Calculated properties

We ran r2SCAN+rVV10//rev-vdW-DF2 on MoO2Br2(ads) → MoOBr2(ads) + O(ads) on Mo(110) at a C2H5 precoverage of 3.6 nm⁻² (slab area 1.12 × 10⁻¹⁴ cm² per cell) (remark: the same calculation in rev-vdW-DF2 missed its lab check on clean surfaces' barriers; the layer rearranges into a higher form than its reference, and a lower one may exist) and found that its transition-state level on the energy profile, with the gas-phase reactant as zero is -5.26 eV and its ΔEa,app (covered − clean), with gas-phase reference states is 0.45 eV.
When Cl loss from MoO2Cl2* to form MoO2Cl* and Cl* on the Si-terminated (112) facet of tetragonal-phase MoSi2 already carrying 16.9 Si adatoms per nm² (slab area 1.24 × 10⁻¹⁴ cm² per cell) is calculated with rev-vdW-DF2 (remark: this method missed its lab check on clean surfaces' barriers; the layer has a lower arrangement that the search missed; the surface itself rearranges; counts from the reactant's rearranged layer), the transition-state level on the energy profile, with the gas-phase reactant as zero is -1.97 eV and the ΔEa,app (covered − clean), with gas-phase reference states is 0.80 eV.
When the reaction RhCp(CO)2* → RhCp(CO)* + CO* on Rh(211) is calculated with rev-vdW-DF2 (remark: this method missed its lab check; a lower path, on which other bonds change too, may exist; the barrier may be far too high, as the path may not begin at the reactant's lowest pose; it probably has a faster way to split), the transition-state level on the energy profile, with the gas-phase reactant as zero is -4.07 eV.
We ran r2SCAN+rVV10//rev-vdW-DF2 on the reaction Ir(MeCp)(cod)* → Ir(cod)* + (MeCp)* on Ir(111) precovered with 0.6 (MeCp) per nm² (1.61 nm² cell, cod: 1,5-cyclooctadiene) (remark: the same calculation in rev-vdW-DF2 missed its lab check on clean surfaces' barriers; any barrier to entering the layer is left out; the saddle is mainly another motion than the bond's breaking) and found that its transition-state level on the energy profile, with the gas-phase reactant as zero is -0.40 eV.
When the reaction O2* → 2 O* on Ru(10-15) precovered with 5.9 C2H5 per nm² (1.35 nm² cell) is calculated with optB88-vdW//rev-vdW-DF2 (remark: the same calculation in rev-vdW-DF2 missed its lab check on clean surfaces' barriers; the layer has a lower arrangement that the search missed; the layer rearranges into a higher form than its reference, and a lower one may exist; the search may have missed a lower arrangement of the layer; any barrier to entering the layer is left out), the transition-state level on the energy profile, with the gas-phase reactant as zero is -2.02 eV.
We ran optB88-vdW//rev-vdW-DF2 on the reaction N2* → 2 N* on Al-terminated θ-CuAl2(001) (remark: the same calculation in rev-vdW-DF2 missed its lab check) and found that its transition-state level on the energy profile, with the gas-phase reactant as zero is 0.09 eV.
When the reaction Ni(CH2CHCH2)(Cp)* → Ni(CH2CHCH2)* + (Cp)* on Ni(111) is calculated with RPBE//rev-vdW-DF2 (remark: the saddle is mainly another motion than the bond's breaking), the transition-state level on the energy profile, with the gas-phase reactant as zero is 1.32 eV.
When the reaction NbCp(CO)4* → NbCp(CO)3* + CO* on Si-terminated NbSi2(10-12) is calculated with RPBE//rev-vdW-DF2, the transition-state level on the energy profile, with the gas-phase reactant as zero is 0.92 eV.
When the reaction Al(CH3)3* → Al(CH3)2* + CH3* on Al/Ni-terminated NiAl(110) precovered with 3.7 (Cp) per nm² (slab area 1.64 × 10⁻¹⁴ cm² per cell) is calculated with optB88-vdW//rev-vdW-DF2 (remark: the same calculation in rev-vdW-DF2 missed its lab check on clean surfaces' barriers; the barrier may be too high, as the path starts above the reactants' lowest state; the saddle has no imaginary mode on a rigid slab; the saddle is mainly another motion than the bond's breaking), the transition-state level on the energy profile, with the gas-phase reactant as zero is 0.37 eV.
We ran r2SCAN+rVV10//rev-vdW-DF2 on the reaction SiClI3* → SiI3* + Cl* on Si/Ti-terminated C54-TiSi2(131) (axes a < b < c) (remark: the same calculation in rev-vdW-DF2 missed its lab check; it probably has a faster way to split; only an estimate, as no saddle converged; a reactant or product has no intact minimum) and found that its transition-state level on the energy profile, with the gas-phase reactant as zero is -2.41 eV.
When the reaction SiCl3N(C(CH3)(NCH(CH3)2))(CH(CH3)2)* → iPr-amd* + SiCl3* on Co/Si-terminated CoSi(100) (iPr-amd: N,N'-diisopropylacetamidinate) is calculated with rev-vdW-DF2 (remark: this method missed its lab check; only an estimate, as no saddle converged; further bonds break past the saddle), the transition-state level on the energy profile, with the gas-phase reactant as zero is -0.20 eV.
We ran RPBE//rev-vdW-DF2 on the dissociation of adsorbed Ir(CH2CHCH2)3 into adsorbed Ir(CH2CHCH2)2(CH2CHCH) and H on the Al/Ir-terminated IrAl(110) surface (remark: the barrier may be too low, as DFT didn't follow the whole path) and found that its transition-state level on the energy profile, with the gas-phase reactant as zero is 0.79 eV.
When H scission step SiH3OC(CH3)(CHC(CH3)(O))* → SiH2OC(CH3)(CHC(CH3)(O))* + H* on the Ni/Si termination of NiSi(111) is calculated with optB88-vdW//rev-vdW-DF2 (remark: the same calculation in rev-vdW-DF2 missed its lab check; the barrier may be too low, as DFT didn't follow the whole path), the transition-state level on the energy profile, with the gas-phase reactant as zero is -1.94 eV.
When the reaction SiHCl3* → SiCl3* + H* on Si-terminated IrSi(011) (axes b < a < c) is calculated with RPBE//rev-vdW-DF2, the transition-state level on the energy profile, with the gas-phase reactant as zero is 0.40 eV.